Calculated properties

When SiO2 (amorphous) is measured, the electron affinity is 0.9 eV (298 K). According to DFT (PBE), the (001) face of low cristobalite (SiO<sub>2</sub>) (t<sub>film</sub> = 12.4 Å) has an electron affinity χ of 4.38 eV.

According to DFT (PBE), the (100) face of tetragonal SrHfO<sub>3</sub> in I4/mcm (t<sub>film</sub> = 11.4 Å) has an ionization potential of 6.02 eV.

At the HSE06@PBE level, ordered Si<sub>0.5</sub>Ge<sub>0.5</sub> in Imm2 shows a calculated direct band gap of 1.690 eV.

At the DFT (PBE) level, the (101) face of AuTl<sub>2</sub> in I4/mcm (t<sub>film</sub> = 11.4 Å) (remark: doubtful) shows a density of states N(E) averaged over approximately E<sub>F</sub> ± 0.2 eV of 0.374 states/eV per atom.

At the EAM (force field) level, the (110) face of AuCu I (t<sub>film</sub> = 8.1 Å) shows a surface energy per unit area of 1.41 J m-2.

At the DFT (PBEsol) level, the (110) face of TiTaNb<sub>2</sub>C<sub>4</sub> in P4mm (t<sub>film</sub> = 8.8 Å) shows a surface energy per unit area of 1.70 J m-2.

At the PET-OMat-S (machine-learned potential) level, Pb5S4Te in I4/m shows a formation energy per atom of -0.49 eV atom⁻¹.

Measurements on HfO2 (phase not stated) find a band gap of 5.6 eV (approximate, gate dielectric). At the DFT (PBEsol) level, a neutral Hf vacancy in rutile HfO2 in P42/mnm (24-atom cell) shows a calculated largest energy gap near the Fermi level of 3.844 eV and a calculated gap between the highest occupied and lowest unoccupied levels of 0.000 eV.

According to DFT (LDA), the (100) surface of In2AlN3 in Cmc21 (10.3 Å film) (remark: doubtful: it includes the strain energy of another functional's geometry) has a surface energy per unit area of 1.78 J m-2.

According to DFT (LDA), the (11-20) surface of millerite (NiS) in R3m (4.7 Å film) has a density of states N(E) averaged over approximately E<sub>F</sub> ± 0.2 eV of 0.716 states/eV per atom.

According to DFT (PBEsol), Y<sub>2</sub>ScGaAlN<sub>5</sub> in Cm has a mean nearest-neighbour (NN) distance of scandium for a coordination number of 6 of 2.287 Å and a mean nearest-neighbour (NN) distance of gallium for a coordination number of 6 of 2.293 Å.

According to DFT (r2SCAN), a neutral Ga-on-Al antisite in AlGaO3 in R3c (40-atom cell) has an average nearest-neighbor outward relaxation at the defect site of 0.049 Å and a largest displacement magnitude among host-lattice atoms of 0.060 Å.